Simulation summary

protonolysis channel of the gas-phase WF₆ + (CH₃)₃CNH₂ reaction leading to W((CH₃)₃CNH)F₅ + HF; ωB97X-D3(BJ); W-F distance (reacting bond in the first reactant): 1.84 Å; W-F Mayer bond order (reacting bond in the first reactant): 1.09; Hirshfeld charge on the W in the first reactant: 0.99 e; H-N distance (reacting bond in the second reactant): 1.02 Å; H-N Mayer bond order (reacting bond in the second reactant): 0.99
ligand-exchange pathway from WOF₄ + AlH₃ to WH(O)F₃ + AlH₂F in the gas phase; ωB97X-D3(BJ); W-F distance (reacting bond in the first reactant): 1.85 Å; W-F Mayer bond order (reacting bond in the first reactant): 1.02; Hirshfeld charge on the W in the first reactant: 1.01 e; Al-H distance (reacting bond in the second reactant): 1.59 Å; Al-H Mayer bond order (reacting bond in the second reactant): 0.95; Hirshfeld charge on the Al in the second reactant: 0.49 e
gaseous WFCl5, name: pentachlorofluorotungsten; ωB97X-D3(BJ); W-F distance: 1.850 Å; shortest W-Cl distance (center to ligand): 2.260 Å; longest W-Cl distance (center to ligand): 2.274 Å; smallest Cl-W-Cl angle: 90 degrees; largest Cl-W-Cl angle: 177 degrees; smallest Cl-W-F angle: 89 degrees
WF₅···HF complex in the exit channel of the gas-phase abstraction reaction between WF₆ and atomic hydrogen, doublet; ωB97X-D3(BJ); W-F distance (bond that the reaction breaks): 2.31 Å; W-F Mayer bond order (bond that the reaction breaks): 0.25; H-F distance (bond that the reaction forms): 0.94 Å; H-F Mayer bond order (bond that the reaction forms): 0.90
product-side complex on the gas-phase pathway from WF₆ + Si(NH₂)₃ to WF₅ + SiF(NH₂)₃, doublet; second reactant: a molecular model of a K centre, which is a threefold Si with an unpaired electron; surface modeled: silicon nitride; ωB97X-D3(BJ); W-F distance (bond that the reaction breaks): 3.78 Å; W-F Mayer bond order (bond that the reaction breaks): 0.00; Si-F distance (bond that the reaction forms): 1.59 Å; Si-F Mayer bond order (bond that the reaction forms): 1.16
gaseous WF5Cl; PBE0-D3(BJ); W-F distance (centre to ligand): 1.834 Å; W-Cl distance (centre to ligand): 2.257 Å; intrinsic atomic orbital charge on the central W: 2.30 e; Bader charge on the central W: 3.42 e
transition state of the gas-phase ligand metathesis of WF₆ with SiCl₄ yielding WClF₅ and SiCl₃F, singlet path; ωB97X-D3(BJ); W-F distance (breaking bond): 2.17 Å; W-F Mayer bond order (breaking bond): 0.37; Si-Cl distance (breaking bond): 2.33 Å; Si-Cl Mayer bond order (breaking bond): 0.65; W-Cl distance (forming bond): 2.50 Å; W-Cl Mayer bond order (forming bond): 0.65
gas-phase reaction WF6 + SiH(NH2)3 → WHF5 + SiF(NH2)3, second reactant: a molecular model of a hydride on nitride; surface modeled: silicon nitride; ωB97X-D3(BJ); W-F distance (reacting bond in the first reactant): 1.84 Å; W-F Mayer bond order (reacting bond in the first reactant): 1.09; Hirshfeld charge on the W in the first reactant: 0.99 e; Si-H distance (reacting bond in the second reactant): 1.49 Å; Si-H Mayer bond order (reacting bond in the second reactant): 0.95; Hirshfeld charge on the Si in the second reactant: 0.42 e
the transition state of the gas-phase ligand exchange WOF4 + Al(CH3)3 → WO(CH3)F3 + Al(CH3)2F, singlet path, step 2 of 2; ωB97X-D3(BJ); W-F distance (bond that the reaction breaks): 2.41 Å; W-F Mayer bond order (bond that the reaction breaks): 0.20; Al-C distance (bond that the reaction breaks): 2.48 Å; Al-C Mayer bond order (bond that the reaction breaks): 0.20; W-C distance (bond that the reaction forms): 2.19 Å; W-C Mayer bond order (bond that the reaction forms): 0.93
transition state of the gas-phase ligand metathesis of WF₆ with SiH₂Cl₂ yielding WClF₅ and SiH₂ClF, singlet path; ωB97X-D3(BJ); W-F distance (breaking bond): 2.15 Å; W-F Mayer bond order (breaking bond): 0.41; Si-Cl distance (breaking bond): 2.37 Å; Si-Cl Mayer bond order (breaking bond): 0.59; W-Cl distance (forming bond): 2.49 Å; W-Cl Mayer bond order (forming bond): 0.67
the transition state of the gas-phase reaction WF6 + HOSiH2OSiH2OH → W(OSiH2OSiH2OH)F5 + HF, singlet path; path: proton relay through the neighboring OH; second reactant: a molecular model of a pair of neighbouring silanols; surface modeled: silica; ωB97X-D3(BJ); W-F distance (breaking bond): 2.04 Å; W-F Mayer bond order (breaking bond): 0.62; H-O distance (shorter breaking bond): 1.04 Å; H-O Mayer bond order (shorter breaking bond): 0.75; H-O distance (longer breaking bond): 1.47 Å; H-O Mayer bond order (longer breaking bond): 0.21
gas-phase adduct of WOF₄ with HCOOH preceding protonolysis to WO(HCOO)F₃ and HF, singlet; ωB97X-D3(BJ); W-F distance (bond that the reaction breaks): 1.92 Å; W-F Mayer bond order (bond that the reaction breaks): 0.81; H-O distance (bond that the reaction breaks): 0.99 Å; H-O Mayer bond order (bond that the reaction breaks): 0.91; W-O distance (bond that the reaction forms): 2.34 Å; W-O Mayer bond order (bond that the reaction forms): 0.27